Relaxed structures from a DFT study of a Si vacancy near the interface of HfO2/SiO2 on Si0.75Ge0.25(001) strained to Si

They can include metastable forms and reference structures, such as a clean host or a free molecule. Learned potentials proposed many of the starting structures, and made any amorphous part.

A periodic cell (Ge22H4Hf33O130Si99, charge -1, net moment 1 μB), relaxed in r2SCAN:
288
Lattice="10.8885 0 0 0 10.8885 0 1.0626 -0.3853 38.1647" pbc="T T T"
O 2.816 2.712 0.097
O 7.976 8.187 0.094
Si 4.033 3.799 0.246
Si 1.896 6.899 0.244
Si 3.832 9.362 0.332
Si 1.542 1.717 0.366
Si 7.029 6.893 0.43
Si 7.519 1.748 0.514
Si 9.06 3.618 0.51
Si 9.375 8.91 0.474
Si 5.665 2.732 1.641
Ge 5.428 8.17 1.62
Ge 2.615 -0.016 1.659
Si 8.536 -0.01 1.699
Si 3.048 5.463 1.676
Ge 10.885 2.771 1.75
Ge 8.369 5.516 1.787
Si 10.021 7.366 2.576
Si 4.176 1.381 2.932
Ge 6.893 9.642 2.943
Ge 1.467 4.245 2.984
Si 1.231 9.366 3.015
Si 6.906 4.158 3.088
Si 9.737 1.316 3.215
Si 4.225 6.845 3.158
Si 0.134 5.772 4.199
Ge 8.403 8.238 4.246
Si 5.538 0.104 4.367
Ge 2.86 2.791 4.361
Si 8.309 2.788 4.41
Si 2.827 8.29 4.393
Si 0.243 -0.004 4.514
Si 5.617 5.513 4.488
Si 9.711 4.275 5.646
Si 6.925 1.437 5.727
Si 1.495 6.914 5.723
Si 1.534 1.441 5.823
Si 4.21 4.162 5.763
Si 7.033 6.9 5.753
Si 4.236 9.607 5.768
Si 9.657 9.603 5.764
Ge 8.289 0.079 7.132
Ge 5.558 2.775 7.128
Si 11.045 2.874 7.09
Ge 2.843 5.54 7.128
Si 8.374 5.548 7.124
Ge 10.995 8.21 7.14
Si 5.639 8.256 7.123
Si 2.92 0.108 7.167
Si 9.689 1.479 8.469
Si 1.495 4.175 8.533
Ge 6.961 4.188 8.5
Si 4.276 6.884 8.497
Ge 1.51 9.623 8.516
Si 4.25 1.429 8.583
Si 9.674 6.86 8.584
Si 6.96 9.595 8.552
Si 5.644 0.082 9.929
Si 10.984 0.088 9.864
Ge 8.313 2.772 9.925
Si 2.898 2.854 9.884
Si 5.586 5.532 9.908
Si 11.052 5.515 9.938
Ge 2.919 8.234 9.924
Si 8.316 8.245 9.93
Si 1.504 1.454 11.114
Si 4.267 4.176 11.333
Si 9.661 4.173 11.271
Si 1.525 6.868 11.312
Si 6.937 6.887 11.268
Si 4.323 9.612 11.277
Si 9.654 9.617 11.323
Si 6.964 1.403 11.378
Ge 2.904 0.158 12.491
Ge 11.015 2.716 12.537
Si 5.616 2.787 12.74
Ge 8.287 5.531 12.676
Si 2.936 5.587 12.693
Ge 5.637 8.239 12.741
Si 11.053 8.247 12.658
Si 8.297 0.034 12.786
Ge 1.528 4.121 13.885
Si 1.604 9.645 13.87
Si 4.244 1.379 14.053
Si 9.733 1.368 14.062
Si 6.947 4.148 14.145
Si 9.703 6.904 14.059
Si 4.202 6.948 14.187
Ge 6.999 9.573 14.342
Si 2.607 2.544 15.225
Si 10.874 5.263 15.22
Si 0.511 0.223 15.3
Si 8.673 3.017 15.313
Si 3.222 8.811 15.338
Si 5.812 5.793 15.446
Si 5.012 10.467 15.383
Si 8.22 7.876 15.623
O 1.533 1.422 15.753
O 9.77 4.157 15.802
O 7.026 6.797 15.892
H 0.741 5.877 16.334
O 3.059 3.322 16.583
O 8.138 2.24 16.657
O 11.156 10.291 16.715
H 5.236 0.017 16.793
O 2.438 8.681 16.814
O 5.124 5.412 16.882
O 8.871 8.088 17.132
Si 1.245 9.395 17.67
Si 2.583 3.4 18.123
O 6.449 3.537 18.117
Si 7.849 2.724 18.169
O 1.056 3.992 18.231
O 10.02 5.929 18.191
Si 5.303 4.665 18.29
Si 9.767 7.52 18.365
O 11.193 8.283 18.382
O 9.217 3.479 18.658
O 2.673 1.927 18.764
O 3.81 4.245 18.803
Si 10.493 4.5 18.811
O 1.946 10.284 18.833
O 7.486 1.482 19.121
O 5.94 5.593 19.464
Si 2.06 0.767 19.686
O 8.995 7.757 19.807
O 0.559 1.277 20.069
O 6.67 10.066 20.157
Si 7.536 0.543 20.421
O 10.731 4.719 20.389
O 9.127 0.238 20.637
O 2.927 0.564 21.034
Si 6.399 5.181 20.966
Si 10.393 1.018 21.238
O 7.843 4.517 21.234
Si 9.201 7.982 21.402
Hf 6.012 8.783 21.481
O 5.298 4.144 21.596
O 6.403 6.647 21.686
O 7.066 1.212 21.809
O 3.261 5.74 21.83
O 10.378 8.931 21.776
Hf 9.727 4.447 21.997
O 10.039 2.401 22.085
O 4.163 8.208 22.052
O 9.326 6.563 22.244
O 7.865 8.563 22.239
O 2.87 3.12 22.332
O 1.564 7.676 22.328
Si 3.903 4.348 22.353
O 11.054 0.259 22.513
Si 3.028 7.165 22.543
O 5.4 10.256 22.749
Hf 3.164 1.007 22.944
O 11.309 4.789 23.315
Hf 0.709 9.211 23.306
Hf 7.598 6.615 23.509
O 2.603 9.935 23.459
Hf 6.593 0.824 23.702
O 4.911 1.924 23.761
O 1.611 1.784 23.898
O 3.856 4.583 24.01
O 6.49 4.981 23.979
Hf 10.453 1.508 24.139
O 8.878 4.838 24.121
O 8.426 1.945 24.177
O 3.363 7.187 24.217
O 5.897 7.588 24.221
Hf 1.868 3.799 24.338
Hf 4.453 9.172 24.308
O 11.483 7.8 24.84
Hf 10.451 6 24.908
O 10.664 10.57 24.915
O 8.756 7.42 24.963
Hf 5.061 5.89 25.149
O 6.252 10.113 25.058
O 3.743 0.287 25.247
Hf 7.52 3.574 25.179
O 11.022 3.041 25.429
O 1.404 5.447 25.635
O 6.599 1.636 25.713
Hf 4.563 2.149 25.904
O 2.741 2.973 26.058
O 5.608 3.974 26.085
Hf 2.174 7.281 26.192
O 3.739 8.731 26.213
O 6.734 6.222 26.486
O 3.78 5.988 26.669
O 8.638 9.721 26.704
O 9.821 5.959 26.785
Hf 6.848 10.594 26.927
O 1.491 0.731 27.022
Hf 8.333 7.535 26.964
Hf 10.556 10.374 26.976
O 8.025 3.707 27.069
O 1.307 9.072 27.063
Hf 3.047 10.422 27.104
O 9.959 1.409 27.206
Hf 0.963 2.669 27.324
O 4.731 0.83 27.528
O 6.527 8.764 27.726
Hf 6.543 4.863 28.056
O 9.997 7.891 28.221
O 1.971 6.855 28.253
O 7.306 1.086 28.351
O 10.42 3.871 28.372
O 2.274 3.732 28.476
Hf 8.912 2.45 28.556
O 4.942 3.604 28.596
Hf 3.407 5.418 28.645
O 8.047 6.122 28.717
Hf 9.983 5.808 28.95
O 5.255 6.332 29.005
O 2.781 9.683 29.073
O 10.648 10.282 29.058
Hf 0.847 8.453 29.195
Hf 5.64 1.833 29.371
O 0.941 1.811 29.512
O 7.33 3.418 29.57
Hf 5.817 8.262 29.563
O 5.464 10.427 29.824
O 3.765 1.451 30.045
O 11.095 6.874 30.314
O 9.302 1.827 30.447
Hf 2.383 2.903 30.356
O 2.957 5.045 30.523
O 7.436 8.125 30.54
Hf 3.672 10.317 30.7
Hf 10.923 0.433 30.775
O 9.559 4.625 30.901
O 4.444 8.412 31.042
O 0.885 9.301 31.107
O 5.877 2.453 31.401
Hf 7.957 3.185 31.575
O 1.971 0.799 31.757
O 1.072 3.652 31.786
Si 10.594 4.458 32.125
Si 7.743 8.356 32.112
O 3.519 3.309 32.208
O 7.109 4.881 32.217
O 2.413 7.161 32.42
O 9.202 7.814 32.425
Hf 11.192 7.834 32.425
O 7.484 9.91 32.438
O 9.905 0.047 32.473
Hf 2.534 5.128 32.579
Si 4.848 2.542 32.674
O 7.82 1.646 32.796
O 11.256 5.757 32.811
O 6.525 7.548 32.918
O 3.23 9.771 32.855
O 4.283 1.044 33.012
O 4.761 5.89 33.037
Si 8.42 0.187 33.099
Hf 4.088 7.884 33.12
Si 2.766 0.412 33.152
O 9.769 3.522 33.204
Si 6.403 5.887 33.233
O 5.443 3.255 34.01
O 11.25 8.583 34.265
O 1.931 0.704 34.461
O 2.578 5.019 34.519
O 7.205 5.789 34.641
O 8.241 -0.034 34.709
Si 9.982 3.34 34.88
O 3.469 7.476 34.952
O 11.518 2.814 35.188
O 8.803 2.384 35.381
O 9.602 4.799 35.431
O 3.495 2.439 35.471
Si 5.114 2.719 35.542
O 9.33 7.322 35.508
O 6.193 1.484 35.647
Si 1.957 1.885 35.595
Si 2.561 6.248 35.566
Si 7.799 1.147 35.728
Si 8.472 5.954 35.664
Si 10.864 7.89 35.686
O 1.018 6.663 35.83
O 5.438 3.701 36.794
O 3.068 5.679 36.989
O 1.834 1.211 37.051
O 7.776 5.853 37.117
O 11.04 8.747 37.09
O 8.117 0.709 37.232
H 10.65 3.565 37.334
H 5.499 9.549 37.26
O 3.734 7.904 38.042

A periodic cell (Ge22H4Hf33O130Si99), relaxed in r2SCAN:
288
Lattice="10.8885 0 0 0 10.8885 0 1.0626 -0.3853 38.1647" pbc="T T T"
O 2.818 2.693 0.116
Si 2.358 6.761 0.143
O 7.988 8.196 0.094
Si 4.055 3.749 0.237
Si 1.529 1.707 0.356
Si 7.054 6.893 0.426
Si 9.367 8.966 0.433
Si 3.896 9.413 0.363
Si 7.52 1.766 0.492
Si 9.056 3.642 0.499
Ge 5.47 8.186 1.635
Si 8.53 0.016 1.696
Si 5.676 2.722 1.66
Ge 10.871 2.766 1.733
Ge 2.583 10.858 1.663
Si 3.103 5.392 1.78
Ge 8.396 5.534 1.8
Si 10.101 7.418 2.588
Si 4.174 1.363 2.933
Ge 1.426 4.213 3.016
Ge 6.923 9.655 2.959
Si 6.924 4.169 3.085
Si 1.227 9.355 3.053
Si 9.742 1.323 3.22
Si 4.258 6.882 3.184
Si 0.14 5.79 4.22
Ge 8.448 8.261 4.249
Si 5.551 0.105 4.376
Ge 2.88 2.787 4.371
Si 8.317 2.796 4.414
Si 2.836 8.294 4.423
Si 0.25 0.013 4.529
Si 5.64 5.515 4.494
Si 6.934 1.445 5.732
Si 9.719 4.277 5.655
Si 1.51 6.911 5.747
Si 7.063 6.908 5.746
Si 1.547 1.448 5.837
Si 4.225 4.171 5.769
Si 4.253 9.616 5.782
Si 9.678 9.617 5.786
Ge 8.295 0.088 7.141
Ge 5.57 2.782 7.134
Si 11.057 2.88 7.099
Ge 2.859 5.538 7.144
Si 8.388 5.553 7.131
Si 5.663 8.261 7.123
Si 2.933 0.114 7.178
Ge 11.011 8.217 7.156
Si 9.701 1.484 8.476
Si 1.506 4.178 8.544
Ge 6.974 4.193 8.507
Si 4.297 6.888 8.5
Ge 1.526 9.629 8.528
Si 4.263 1.437 8.59
Si 9.686 6.866 8.592
Si 6.972 9.599 8.559
Si 5.656 0.087 9.933
Si 10.996 0.092 9.871
Ge 8.326 2.776 9.931
Si 2.91 2.858 9.893
Si 5.6 5.536 9.915
Si 11.063 5.519 9.944
Ge 2.938 8.237 9.928
Si 8.327 8.249 9.937
Si 1.516 1.458 11.119
Si 4.28 4.18 11.338
Si 9.672 4.179 11.277
Si 1.538 6.872 11.313
Si 6.949 6.89 11.275
Si 4.337 9.618 11.281
Si 9.665 9.621 11.329
Si 6.976 1.408 11.382
Ge 2.916 0.161 12.494
Ge 11.025 2.72 12.539
Si 5.628 2.791 12.745
Ge 8.298 5.534 12.683
Si 2.947 5.592 12.694
Ge 5.649 8.244 12.744
Si 11.067 8.25 12.66
Si 8.307 0.038 12.789
Ge 1.538 4.126 13.883
Si 1.615 9.649 13.87
Si 4.255 1.382 14.055
Si 9.743 1.372 14.061
Si 9.715 6.908 14.06
Si 6.956 4.151 14.151
Si 4.211 6.956 14.185
Ge 7.008 9.578 14.344
Si 2.616 2.549 15.224
Si 10.887 5.268 15.222
Si 0.519 0.225 15.299
Si 8.684 3.018 15.315
Si 3.232 8.815 15.34
Si 5.817 5.8 15.446
Si 5.022 10.472 15.387
Si 8.23 7.881 15.623
O 1.542 1.426 15.743
O 9.782 4.16 15.794
O 7.037 6.8 15.879
H 0.759 5.881 16.331
O 3.063 3.333 16.575
O 8.154 2.235 16.653
O 11.163 10.29 16.707
H 5.251 0.024 16.794
O 2.444 8.681 16.808
O 5.119 5.432 16.876
O 8.878 8.095 17.126
Si 1.251 9.395 17.669
Si 2.588 3.405 18.118
O 6.46 3.557 18.076
Si 7.852 2.732 18.162
O 1.061 3.997 18.223
O 10.024 5.931 18.173
Si 5.308 4.673 18.28
Si 9.771 7.521 18.361
O 11.198 8.283 18.376
O 2.679 1.927 18.746
O 9.222 3.483 18.65
O 3.818 4.246 18.795
Si 10.497 4.505 18.804
O 1.951 10.287 18.826
O 7.468 1.502 19.118
O 5.947 5.595 19.454
Si 2.065 0.773 19.676
O 8.996 7.753 19.799
O 0.565 1.288 20.055
O 6.671 10.072 20.143
Si 7.536 0.55 20.409
O 10.732 4.732 20.379
O 9.13 0.251 20.609
O 2.932 0.571 21.023
Si 6.398 5.185 20.959
Si 10.394 1.026 21.22
O 7.842 4.524 21.228
Si 9.2 7.986 21.393
Hf 6.011 8.79 21.467
O 5.297 4.148 21.586
O 6.399 6.652 21.677
O 7.073 1.212 21.802
O 3.261 5.745 21.819
O 10.375 8.94 21.76
Hf 9.726 4.454 21.986
O 10.037 2.407 22.07
O 4.164 8.215 22.051
O 9.326 6.57 22.239
O 7.862 8.568 22.227
O 2.867 3.126 22.321
Si 3.901 4.353 22.342
O 1.563 7.683 22.314
O 11.052 0.266 22.496
Si 3.026 7.169 22.532
O 5.4 10.261 22.738
Hf 3.161 1.014 22.933
O 11.307 4.796 23.305
Hf 0.707 9.217 23.29
O 2.6 9.943 23.448
Hf 7.593 6.619 23.498
Hf 6.591 0.828 23.692
O 4.909 1.929 23.752
O 1.607 1.791 23.887
O 3.854 4.586 24
O 6.486 4.984 23.973
Hf 10.45 1.516 24.118
O 8.875 4.842 24.112
O 8.423 1.954 24.168
O 3.357 7.189 24.208
O 5.893 7.59 24.214
Hf 1.865 3.805 24.324
Hf 4.451 9.173 24.291
O 11.479 7.806 24.826
Hf 10.447 6.006 24.895
O 10.659 10.579 24.901
O 8.751 7.425 24.953
O 6.246 10.117 25.048
Hf 5.056 5.895 25.138
O 3.737 0.295 25.238
Hf 7.518 3.58 25.17
O 11.015 3.047 25.415
O 1.397 5.452 25.626
O 6.596 1.64 25.706
Hf 4.558 2.158 25.89
O 2.735 2.981 26.048
O 5.604 3.98 26.082
Hf 2.167 7.289 26.175
O 3.732 8.737 26.199
O 6.727 6.229 26.481
O 3.774 5.994 26.66
O 8.635 9.727 26.692
O 9.813 5.962 26.774
Hf 8.326 7.54 26.949
Hf 6.847 10.601 26.912
O 1.484 0.739 27.015
O 1.299 9.079 27.05
Hf 10.552 10.384 26.957
O 8.018 3.711 27.064
Hf 3.044 10.431 27.085
O 9.953 1.417 27.197
Hf 0.954 2.677 27.303
O 4.722 0.842 27.521
O 6.524 8.771 27.717
Hf 6.534 4.869 28.044
O 1.955 6.856 28.24
O 9.991 7.892 28.212
O 7.297 1.089 28.346
O 10.413 3.875 28.367
Hf 8.904 2.456 28.543
O 2.264 3.736 28.467
O 4.93 3.61 28.593
Hf 3.397 5.424 28.625
O 8.041 6.123 28.711
Hf 9.975 5.814 28.931
O 5.243 6.338 28.997
O 10.64 10.287 29.046
O 2.776 9.679 29.056
Hf 0.841 8.46 29.174
Hf 5.63 1.837 29.355
O 0.935 1.813 29.511
Hf 5.81 8.267 29.546
O 7.317 3.418 29.564
O 5.449 10.423 29.815
O 3.758 1.45 30.045
Hf 2.378 2.904 30.339
O 11.082 6.886 30.312
O 9.291 1.829 30.442
O 2.947 5.056 30.513
O 7.425 8.132 30.534
Hf 3.655 10.317 30.682
Hf 10.912 0.437 30.759
O 9.545 4.624 30.898
O 4.438 8.411 31.041
O 0.891 9.308 31.091
O 5.87 2.453 31.398
Hf 7.946 3.185 31.558
O 1.966 0.8 31.756
O 1.066 3.658 31.773
Si 10.586 4.458 32.114
Si 7.729 8.364 32.103
O 3.512 3.318 32.203
O 7.104 4.879 32.227
O 2.406 7.166 32.411
O 9.189 7.825 32.427
Hf 11.177 7.833 32.383
O 7.467 9.916 32.44
O 9.897 0.042 32.464
Hf 2.521 5.133 32.548
Si 4.84 2.549 32.666
O 7.817 1.654 32.8
O 11.245 5.761 32.797
O 6.514 7.551 32.913
O 3.233 9.777 32.855
O 4.274 1.06 33.033
O 4.752 5.891 33.049
Si 8.413 0.192 33.087
Si 2.763 0.416 33.145
Hf 4.085 7.89 33.089
O 9.774 3.522 33.203
Si 6.396 5.892 33.23
O 5.431 3.264 34.009
O 11.264 8.559 34.247
O 1.928 0.705 34.46
O 2.525 5.032 34.505
O 7.194 5.802 34.649
O 8.241 -0.026 34.705
Si 9.976 3.347 34.869
O 3.459 7.49 34.954
O 11.508 2.814 35.201
O 8.795 2.401 35.391
O 9.604 4.808 35.427
O 3.483 2.454 35.489
Si 5.104 2.719 35.529
Si 2.531 6.274 35.519
O 9.328 7.331 35.515
Si 1.947 1.885 35.586
Si 7.796 1.156 35.714
O 6.186 1.491 35.654
Si 8.472 5.96 35.654
Si 10.858 7.908 35.671
O 1.022 6.695 35.909
O 5.428 3.697 36.8
O 3.08 5.647 36.941
O 1.831 1.206 37.047
O 7.784 5.858 37.12
O 11.018 8.808 37.057
O 8.109 0.716 37.226
H 10.663 3.594 37.332
H 5.543 9.608 37.289
O 3.845 7.878 38.015

A periodic cell (Ge22H4Hf33O130Si99), relaxed in r2SCAN:
288
Lattice="10.8885 0 0 0 10.8885 0 1.0626 -0.3853 38.1647" pbc="T T T"
O 2.848 2.756 0.078
Si 4.035 3.874 0.229
O 8.342 8.207 0.185
Si 1.632 1.698 0.311
Si 1.998 7.111 0.309
Si 4.147 9.338 0.262
Si 9.581 9.277 0.259
Si 7.521 1.854 0.525
Si 9.137 3.668 0.626
Si 7.437 6.939 0.584
Ge 2.885 0.027 1.525
Si 8.539 0.072 1.638
Si 5.679 2.818 1.613
Si 3.044 5.518 1.627
Si 0.249 8.093 1.602
Ge 5.625 8.086 1.643
Ge 0.079 2.697 1.738
Ge 8.625 5.48 2.199
Si 4.277 1.414 2.896
Ge 1.467 4.259 2.928
Si 1.518 9.534 2.919
Ge 6.992 9.63 2.903
Si 6.913 4.114 3.146
Si 4.3 6.787 3.125
Si 9.741 1.308 3.197
Si 10.656 5.594 4.028
Ge 2.859 2.767 4.334
Si 2.831 8.182 4.333
Si 0.253 -0.045 4.439
Si 5.539 0.025 4.365
Si 8.271 2.685 4.44
Ge 8.328 8.202 4.366
Si 5.599 5.45 4.522
Si 1.315 6.811 5.524
Si 6.899 1.336 5.74
Si 9.663 4.128 5.686
Si 4.202 9.521 5.74
Si 9.727 9.522 5.743
Si 1.542 1.378 5.782
Si 4.184 4.101 5.772
Si 6.989 6.814 5.808
Ge 2.723 5.485 7.028
Si 2.905 0.037 7.144
Ge 8.276 -0.019 7.118
Ge 5.537 2.706 7.132
Si 11.025 2.755 7.095
Si 8.354 5.453 7.146
Ge 11.012 8.113 7.122
Si 5.58 8.191 7.141
Si 9.677 1.371 8.473
Si 1.465 4.099 8.505
Ge 6.934 4.106 8.514
Si 4.191 6.794 8.453
Ge 1.509 9.544 8.5
Si 6.944 9.506 8.544
Si 4.231 1.352 8.572
Si 9.66 6.785 8.571
Si 5.631 0.012 9.919
Si 10.968 -0.01 9.863
Ge 8.294 2.684 9.92
Si 2.876 2.786 9.866
Si 11.03 5.434 9.926
Si 5.529 5.457 9.882
Ge 2.899 8.16 9.922
Si 8.296 8.159 9.926
Si 1.484 1.38 11.096
Si 6.897 6.805 11.248
Si 4.24 4.101 11.325
Si 9.64 4.095 11.263
Si 1.501 6.791 11.302
Si 4.311 9.537 11.266
Si 9.632 9.534 11.322
Si 6.946 1.328 11.376
Ge 2.888 0.089 12.478
Ge 10.997 2.64 12.528
Si 5.597 2.72 12.734
Si 2.915 5.519 12.685
Ge 8.252 5.451 12.664
Ge 5.621 8.168 12.735
Si 11.033 8.169 12.654
Si 8.28 -0.04 12.781
Ge 1.505 4.055 13.871
Si 1.582 9.579 13.858
Si 4.223 1.314 14.043
Si 9.672 6.831 14.043
Si 9.711 1.301 14.055
Si 6.919 4.078 14.151
Si 4.178 6.888 14.179
Ge 6.98 9.503 14.334
Si 2.59 2.489 15.221
Si 10.85 5.198 15.206
Si 0.491 0.161 15.293
Si 8.65 2.946 15.315
Si 3.201 8.755 15.335
Si 5.785 5.737 15.447
Si 4.995 10.405 15.372
Si 8.206 7.812 15.62
O 1.516 1.362 15.728
O 9.749 4.091 15.78
O 7.011 6.733 15.871
H 0.722 5.82 16.311
O 3.034 3.276 16.569
O 8.136 2.171 16.662
O 11.142 10.237 16.704
H 5.227 -0.043 16.778
O 2.427 8.644 16.81
O 5.085 5.391 16.879
O 8.858 8.037 17.118
Si 1.233 9.355 17.676
Si 2.569 3.356 18.118
O 6.453 3.532 18.052
Si 7.836 2.695 18.166
O 1.046 3.958 18.224
O 10.007 5.888 18.173
Si 5.292 4.633 18.285
Si 9.753 7.477 18.364
O 11.181 8.236 18.37
O 9.209 3.442 18.645
O 2.654 1.879 18.743
O 3.803 4.192 18.791
Si 10.483 4.465 18.813
O 1.922 10.249 18.836
O 7.434 1.484 19.136
O 5.928 5.554 19.459
Si 2.041 0.736 19.691
O 8.985 7.727 19.8
O 11.432 1.259 20.066
O 6.648 10.059 20.163
Si 7.513 0.536 20.431
O 10.715 4.699 20.384
O 9.108 0.241 20.62
O 2.909 0.55 21.038
Si 6.385 5.17 20.971
Si 10.373 1.013 21.236
O 7.83 4.511 21.235
Si 9.192 7.974 21.396
Hf 5.994 8.782 21.495
O 5.285 4.138 21.607
O 6.386 6.642 21.677
O 7.058 1.203 21.823
O 3.251 5.737 21.84
O 10.371 8.927 21.754
Hf 9.713 4.445 22.002
O 10.022 2.399 22.079
O 4.144 8.21 22.052
O 9.316 6.56 22.244
O 7.857 8.556 22.231
O 2.858 3.119 22.337
O 1.548 7.673 22.334
Si 3.891 4.345 22.366
O 11.027 0.257 22.515
Si 3.014 7.164 22.549
O 5.387 10.259 22.761
Hf 3.148 1.01 22.95
O 11.293 4.789 23.319
Hf 0.691 9.212 23.302
Hf 7.583 6.619 23.508
O 2.583 9.937 23.464
Hf 6.579 0.829 23.717
O 4.898 1.93 23.765
O 1.593 1.788 23.901
O 3.841 4.58 24.023
O 6.473 4.989 23.992
Hf 10.437 1.518 24.139
O 8.862 4.844 24.123
O 8.41 1.958 24.185
O 3.349 7.189 24.224
O 5.88 7.597 24.211
Hf 1.848 3.804 24.348
Hf 4.436 9.177 24.314
O 11.465 7.809 24.841
Hf 10.433 6.011 24.91
O 10.646 10.583 24.918
O 8.735 7.431 24.96
O 6.224 10.125 25.079
O 3.72 0.304 25.246
Hf 7.505 3.585 25.191
Hf 5.042 5.901 25.16
O 11.007 3.047 25.436
O 1.384 5.457 25.639
O 6.584 1.651 25.724
Hf 4.545 2.169 25.903
O 2.721 2.987 26.073
O 5.59 3.988 26.102
Hf 2.159 7.292 26.192
O 3.722 8.743 26.216
O 6.706 6.25 26.495
O 3.764 5.998 26.686
O 8.614 9.753 26.7
O 9.798 5.976 26.785
Hf 6.825 -0.27 26.945
O 1.47 0.751 27.035
Hf 8.307 7.566 26.96
Hf 10.533 10.401 26.975
O 8.003 3.733 27.083
O 1.289 9.095 27.056
Hf 3.03 10.443 27.096
O 9.939 1.434 27.225
Hf 0.949 2.691 27.338
O 4.706 0.859 27.536
O 6.524 8.787 27.751
Hf 6.52 4.894 28.064
O 9.979 7.923 28.205
O 1.949 6.875 28.253
O 7.281 1.118 28.369
O 10.403 3.897 28.38
O 2.258 3.764 28.498
Hf 8.891 2.479 28.569
O 4.922 3.636 28.624
Hf 3.385 5.45 28.675
O 8.028 6.156 28.721
Hf 9.962 5.836 28.933
O 5.234 6.359 29.024
O 2.784 9.688 29.061
O 10.631 10.311 29.059
Hf 0.839 8.487 29.168
Hf 5.618 1.865 29.384
O 0.94 1.843 29.525
O 7.315 3.461 29.593
Hf 5.797 8.286 29.587
O 5.44 10.444 29.84
O 3.756 1.475 30.077
O 11.08 6.907 30.296
Hf 2.379 2.936 30.376
O 9.294 1.862 30.459
O 2.938 5.078 30.566
O 7.386 8.132 30.601
Hf 3.643 10.326 30.704
Hf 10.913 0.467 30.77
O 9.543 4.648 30.912
O 4.438 8.432 31.085
O 0.913 9.331 31.077
O 5.86 2.513 31.417
Hf 7.937 3.23 31.595
O 1.97 0.821 31.766
O 1.067 3.66 31.812
Si 10.589 4.473 32.122
Si 7.734 8.356 32.163
O 3.501 3.344 32.264
Hf 11.185 7.839 32.34
O 7.147 4.898 32.389
O 2.418 7.173 32.443
O 9.199 7.796 32.406
O 9.899 0.084 32.467
O 7.494 9.912 32.508
Hf 2.515 5.147 32.644
Si 4.842 2.575 32.694
O 7.803 1.671 32.798
O 11.254 5.775 32.797
O 3.23 9.801 32.877
O 4.284 1.08 33.047
O 6.551 7.556 33.025
Si 8.424 0.222 33.109
Si 2.768 0.441 33.156
O 9.782 3.536 33.215
O 4.772 5.916 33.186
Hf 4.077 7.908 33.16
Si 6.419 5.909 33.391
O 5.452 3.288 34.027
O 11.18 8.694 34.127
O 1.928 0.759 34.459
O 2.448 5.158 34.605
O 8.276 0.059 34.735
O 7.183 5.822 34.847
Si 9.995 3.408 34.88
O 3.401 7.583 35
O 11.508 2.848 35.25
O 8.777 2.516 35.417
O 9.692 4.899 35.394
O 3.491 2.512 35.489
O 9.252 7.448 35.501
Si 1.962 1.927 35.592
Si 5.115 2.776 35.552
Si 2.429 6.413 35.625
Si 10.758 8.117 35.57
Si 7.815 1.239 35.737
O 6.198 1.548 35.704
Si 8.547 6.008 35.745
O 11.805 6.928 35.885
O 5.435 3.792 36.789
O 10.868 9.192 36.808
O 1.88 1.212 37.04
O 2.825 5.864 37.102
O 8.164 0.808 37.244
H 5.893 9.544 37.246
O 8.142 5.811 37.321
H 10.6 3.844 37.479
O 4.084 7.888 37.924
